DFT results

H at the coincidence interface of Al(111) with Al2-terminated α-Al2O3(0001) (interfacial solute density of one atom per 0.83 nm², 3:1 surface cells in coincidence at 30°, Al2O3 side strained by 2.8% and 2.8%) was studied in RPBE (remark: not checked against measurements; an idealized interface, with no sites tried inside the Al2O3; the interface's composition is only metastable), where its ΔE_seg for the lowest-energy segregation site, bulk Al interstitial reference (negative = attractive) equals -0.58 eV.